Relaxed structures from a DFT study of these cases:
- bis(ethylcyclopentadienyl)ruthenium adsorbed on W(110), with half a layer of O in threefold hollows (2×1)
- the reaction Ru(EtCp)2 → C14H17Ru* + H* (by C-H scission, with the H going to the surface's O; Ru(EtCp)2 = bis(ethylcyclopentadienyl)ruthenium) on W(110), with half a layer of O in threefold hollows (2×1)
- the reaction Ru(EtCp)2 → C14H17Ru* + H* (by C-H scission, on the surface's metal atoms; Ru(EtCp)2 = bis(ethylcyclopentadienyl)ruthenium) on W(110), with half a layer of O in threefold hollows (2×1)
- the reaction Ru(EtCp)2 → Ru(EtCp)* + EtCp* (Ru(EtCp)2 = bis(ethylcyclopentadienyl)ruthenium) on W(110), with half a layer of O in threefold hollows (2×1)

They can include metastable forms and reference structures, such as a clean host or a free molecule. Learned potentials proposed many of the starting structures, and made any amorphous part.

A slab (C14H18O8RuW64), relaxed in r2SCAN+rVV10 with the first 32 atoms held:
105
Lattice="10.9511 0 0 -3.6504 10.3248 0 0 0 30" pbc="T T F"
W 0.913 1.291 6
W 3.65 1.291 6
W 6.388 1.291 6
W 9.126 1.291 6
W 0 3.872 6
W 2.738 3.872 6
W 5.476 3.872 6
W 8.213 3.872 6
W -0.913 6.453 6
W 1.825 6.453 6
W 4.563 6.453 6
W 7.301 6.453 6
W -1.825 9.034 6
W 0.913 9.034 6
W 3.65 9.034 6
W 6.388 9.034 6
W 0 0 8.235
W 2.738 0 8.235
W 5.476 0 8.235
W 8.213 0 8.235
W -0.913 2.581 8.235
W 1.825 2.581 8.235
W 4.563 2.581 8.235
W 7.301 2.581 8.235
W -1.825 5.162 8.235
W 0.913 5.162 8.235
W 3.65 5.162 8.235
W 6.388 5.162 8.235
W -2.738 7.744 8.235
W 0 7.744 8.235
W 2.738 7.744 8.235
W 5.476 7.744 8.235
W 9.104 1.309 10.438
W 8.191 3.88 10.446
W 7.283 6.464 10.448
W 6.38 9.059 10.44
W 0.91 1.3 10.489
W 3.639 1.302 10.462
W 6.374 1.303 10.499
W -0.011 3.876 10.486
W 2.725 3.886 10.496
W 5.447 3.894 10.518
W -0.919 6.459 10.49
W 1.827 6.456 10.498
W 4.545 6.461 10.496
W -1.829 9.041 10.493
W 0.908 9.04 10.466
W 3.65 9.053 10.498
W 10.858 0.097 12.628
W 9.923 2.653 12.639
W 9.017 5.233 12.643
W 5.393 0.068 12.671
W 1.836 2.529 12.704
W 7.304 2.556 12.711
W 4.467 2.666 12.674
W 0.907 5.113 12.721
W 6.416 5.143 12.706
W -0.018 7.696 12.691
W 5.513 7.753 12.658
W 8.107 7.815 12.659
W -0.882 10.282 12.707
W 4.582 10.321 12.687
W 2.626 7.802 12.758
W 3.524 5.28 12.877
O 1.35 0.874 13.853
O 6.829 0.91 13.865
O 0.374 3.379 13.859
O 5.898 3.489 13.873
O -0.532 6.045 13.873
O -1.382 8.629 13.863
O 4.267 8.718 13.947
O 5.17 6.102 13.967
H 1.85 7.425 14.691
C 2.295 5.279 14.797
C 2.707 6.684 14.766
H 1.217 5.074 14.878
H 3.147 2.613 15.236
H -2.996 9.522 15.337
Ru 5.545 7.657 15.379
H 8.369 6.878 15.691
H 9.56 0.821 15.832
C 3.062 4.624 15.88
C 3.616 6.91 15.945
C 7.359 8.863 15.947
C 7.58 7.465 16.141
C 2.985 3.167 16.177
H 3.63 10.179 16.242
H 1.958 2.906 16.466
C 3.743 5.586 16.556
H 3.268 7.725 16.584
C 6.241 9.267 16.739
C 9.322 0.324 16.781
H 5.006 2.905 16.884
C 7.82 0.381 17.03
H 7.472 1.415 17.028
C 6.629 7 17.107
C 3.988 2.677 17.209
H 3.909 1.597 17.338
H 4.329 5.396 17.445
H 6.573 6 17.509
C 5.819 8.123 17.477
H 9.852 0.89 17.557
H 3.905 10.266 17.995
H 3.826 3.145 18.183
H 4.989 8.097 18.168
